DFT results

r2SCAN predicts that Na₈P₈O₂₄·6H₂O [P1̄] has a shear modulus of 18.4 GPa, a Young's modulus of 46.7 GPa, a Poisson's coefficient ν of 0.27, a crystallographic density Dx of 2.21 g/cm³, a bulk modulus of elasticity of 33.1 GPa and a universal anisotropy factor AU of 0.55. r2SCAN gives Sc₂PtSi₃ [Fmmm] a shear modulus of 65.0 GPa, a Young's modulus of 166 GPa, a Poisson's coefficient ν of 0.27, a crystallographic density Dx of 5.89 g/cm³, a bulk modulus of elasticity of 111 GPa and a universal anisotropy factor AU of 0.67. r2SCAN gives CaMgIn6 [P4/mmm] a shear modulus of 11.2 GPa, a Young's modulus of 31.0 GPa, a Poisson's coefficient ν of 0.38, a crystallographic density Dx of 6.23 g/cm³, a bulk modulus of elasticity of 42.8 GPa and a universal anisotropy factor AU of 0.78. r2SCAN gives PtHg4 [Im-3m] a shear modulus of 35.3 GPa, a Young's modulus of 91.8 GPa, a Poisson's coefficient ν of 0.30, a crystallographic density Dx of 13.4 g/cm³, a bulk modulus of elasticity of 76.4 GPa and a universal anisotropy factor AU of 1.2. r2SCAN predicts that Sr₃AgO₄ [P4/mmm] has a shear modulus of 51.3 GPa, a Young's modulus of 130 GPa, a Poisson's coefficient ν of 0.27, a crystallographic density Dx of 5.60 g/cm³, a bulk modulus of elasticity of 94.5 GPa and a universal anisotropy factor AU of 0.18. r2SCAN predicts that BaPdGe3 [I4mm] has a shear modulus of 37.7 GPa, a Young's modulus of 96.8 GPa, a Poisson's coefficient ν of 0.28, a crystallographic density Dx of 7.03 g/cm³, a bulk modulus of elasticity of 74.6 GPa and a universal anisotropy factor AU of 0.08. r2SCAN+rVV10 gives ordered BaTe₀.₅Se₀.₅ [Pmmn] a shear modulus of 20.8 GPa, a Young's modulus of 52.4 GPa, a Poisson's coefficient ν of 0.26, a crystallographic density Dx of 5.05 g/cm³, a bulk modulus of elasticity of 36.0 GPa and a universal anisotropy factor AU of 1.3. r2SCAN predicts that Y₂Mg₃ [P4/mmm] has a shear modulus of 25.8 GPa, a Young's modulus of 64.4 GPa, a Poisson's coefficient ν of 0.25, a crystallographic density Dx of 3.12 g/cm³, a bulk modulus of elasticity of 42.5 GPa and a universal anisotropy factor AU of 2.1. r2SCAN gives CaY₂Cu₃ [P4/mmm] a shear modulus of 31.1 GPa, a Young's modulus of 79.5 GPa, a Poisson's coefficient ν of 0.28, a crystallographic density Dx of 5.32 g/cm³, a bulk modulus of elasticity of 59.8 GPa and a universal anisotropy factor AU of 0.05. r2SCAN gives BaAgAuGa₂ [Imm2] a shear modulus of 20.9 GPa, a Young's modulus of 56.3 GPa, a Poisson's coefficient ν of 0.35, a crystallographic density Dx of 8.32 g/cm³, a bulk modulus of elasticity of 62.2 GPa and a universal anisotropy factor AU of 0.92. r2SCAN gives SrNiSi₂ [Cmcm] a shear modulus of 56.1 GPa, a Young's modulus of 139 GPa, a Poisson's coefficient ν of 0.24, a crystallographic density Dx of 4.61 g/cm³, a bulk modulus of elasticity of 88.9 GPa and a universal anisotropy factor AU of 0.34. r2SCAN gives Ti₄MnSb₂ [I4/mcm] a shear modulus of 58.7 GPa, a Young's modulus of 143 GPa, a Poisson's coefficient ν of 0.22, a crystallographic density Dx of 6.08 g/cm³, a bulk modulus of elasticity of 83.6 GPa and a universal anisotropy factor AU of 0.07. r2SCAN gives Sr₃GaAlSi₂ [Imm2] a shear modulus of 35.2 GPa, a Young's modulus of 84.3 GPa, a Poisson's coefficient ν of 0.20, a crystallographic density Dx of 3.60 g/cm³, a bulk modulus of elasticity of 46.3 GPa and a universal anisotropy factor AU of 0.17. r2SCAN+rVV10 predicts that C₈H₂₂N₈NiO₁₀ [P1̄] has a shear modulus of 11.4 GPa, a Young's modulus of 30.3 GPa, a Poisson's coefficient ν of 0.33, a crystallographic density Dx of 1.93 g/cm³, a bulk modulus of elasticity of 26.2 GPa and a universal anisotropy factor AU of 3.1. r2SCAN predicts that La₃IrGa₃Si₂ [P6̄2m] has a shear modulus of 41.7 GPa, a Young's modulus of 107 GPa, a Poisson's coefficient ν of 0.28, a crystallographic density Dx of 7.34 g/cm³, a bulk modulus of elasticity of 79.2 GPa and a universal anisotropy factor AU of 1.4. r2SCAN gives SrCoIrSi₂ [I4̄m2] a shear modulus of 75.7 GPa, a Young's modulus of 178 GPa, a Poisson's coefficient ν of 0.18, a crystallographic density Dx of 7.59 g/cm³, a bulk modulus of elasticity of 78.1 GPa and a universal anisotropy factor AU of 1.3. r2SCAN gives ScRhCuSn [F4̄3m] a shear modulus of 40.4 GPa, a Young's modulus of 110 GPa, a Poisson's coefficient ν of 0.37, a crystallographic density Dx of 8.36 g/cm³, a bulk modulus of elasticity of 140 GPa and a universal anisotropy factor AU of 2.1. r2SCAN+rVV10 gives C₁₂H₂₂CaO₁₄ [C2] a shear modulus of 13.2 GPa, a Young's modulus of 33.8 GPa, a Poisson's coefficient ν of 0.28, a crystallographic density Dx of 1.81 g/cm³, a bulk modulus of elasticity of 25.1 GPa and a universal anisotropy factor AU of 1.9. r2SCAN predicts that MgNiIn [Fddd] has a shear modulus of 37.8 GPa, a Young's modulus of 99.2 GPa, a Poisson's coefficient ν of 0.31, a crystallographic density Dx of 6.39 g/cm³, a bulk modulus of elasticity of 87.1 GPa and a universal anisotropy factor AU of 1.2. r2SCAN gives φ-Mn₃Al₁₀ a shear modulus of 71.7 GPa, a Young's modulus of 174 GPa, a Poisson's coefficient ν of 0.22, a crystallographic density Dx of 3.75 g/cm³, a bulk modulus of elasticity of 102 GPa and a universal anisotropy factor AU of 0.03. Experimentally, Mn3Al10 (P63/mmc) has a density of 3.708 g/cm³ (X-ray). r2SCAN gives La₃ZnAlS₇ [P6₃] a shear modulus of 29.0 GPa, a Young's modulus of 74.9 GPa, a Poisson's coefficient ν of 0.29, a crystallographic density Dx of 4.35 g/cm³, a bulk modulus of elasticity of 57.8 GPa and a universal anisotropy factor AU of 0.90. r2SCAN gives Y4Au3Ga [Pmm2] a shear modulus of 21.8 GPa, a Young's modulus of 60.1 GPa, a Poisson's coefficient ν of 0.38, a crystallographic density Dx of 8.86 g/cm³, a bulk modulus of elasticity of 83.3 GPa and a universal anisotropy factor AU of 7.9. r2SCAN gives Ca₃Co₃N₅ [P1̄] a shear modulus of 55.0 GPa, a Young's modulus of 143 GPa, a Poisson's coefficient ν of 0.30, a crystallographic density Dx of 4.33 g/cm³, a bulk modulus of elasticity of 115 GPa and a universal anisotropy factor AU of 0.47. r2SCAN predicts that Y₄Au₃Al [Pmm2] has a shear modulus of 21.8 GPa, a Young's modulus of 59.9 GPa, a Poisson's coefficient ν of 0.38, a crystallographic density Dx of 8.39 g/cm³, a bulk modulus of elasticity of 80.0 GPa and a universal anisotropy factor AU of 6.1.